First-principles data

crystal & space group & case & method & result \\
\hline
cubic HfAu2Al & Fm-3m & - & r2SCAN & density of states within about 0.4 eV of the Fermi level 0.267 states/eV per atom \\
trigonal Ni2In3 & P-3m1 & - & HSE06 & density of states within about 0.4 eV of the Fermi level 0.256 states/eV per atom \\
PrNi2In & Pmma & - & HSE06 & density of states within about 0.4 eV of the Fermi level 0.414 states/eV per atom; spin polarisation near the Fermi level 8.99 %; largest spin moment on one atom 1.985 μB \\
cubic BaMoO3 & - & - & r2SCAN+SOC & density of states within about 0.4 eV of the Fermi level 0.408 states/eV per atom \\
hexagonal Mo2Ir3Rh3 & P-6m2 & - & PBEsol & density of states within about 0.4 eV of the Fermi level 0.720 states/eV per atom \\
IrO2 & Pa-3 & - & PBEsol & density of states within about 0.4 eV of the Fermi level 0.607 states/eV per atom \\
Hf2FeIr & P4/mmm & Zn substituting for Fe, 1 in 8 & PBEsol & density of states within about 0.4 eV of the Fermi level 0.618 states/eV per atom; spin polarisation near the Fermi level 29.62 %; net spin moment of the cell 5.141 μB; largest spin moment on one atom 1.174 μB \\
trigonal W5MoN6 & P3m1 & point defect Ta_W (site 5 of 5), 1 of 20 replaced & LDA & density of states within about 0.4 eV of the Fermi level 0.664 states/eV per atom \\